Calculated properties

an O vacancy decorated with NH near the interface of amorphous HfO2 on amorphous InGa3Zn2O8 (0.2 Å into the amorphous HfO2 from interface 1) was studied in HSE06 (remark: one site in one model; one charge is only metastable; the glass itself may hold the carrier; the passivant doesn't stay bonded at the defect; includes a wider rearrangement of the stack; this method missed its lab check), where its transition level above valence band of amorphous InGa3Zn2O8 (+3/+2) equals 2.90 eV and its transition level above valence band of amorphous InGa3Zn2O8 (+2/+1) equals 3.29 eV.

Within HISS, near-interface oxygen vacancy in a-Al2O3/a-InGa3Zn2O8 (5.0 Å into the amorphous InGa3Zn2O8 from interface 2, at a site bonded to 2 Ga + 2 Zn) (remark: one site in one model; the glass itself may hold the carrier; not converged with the cell's size; a lower structure may be missing; the same calculation in HSE06 missed its lab check) is found to have a transition level above valence band of amorphous InGa3Zn2O8 (+2/0) of 3.60 eV.